r²SCAN run on tetragonal Mg2NiRh5B2 (#127), (110) facet finished: E_vac − EF = 4.39 eV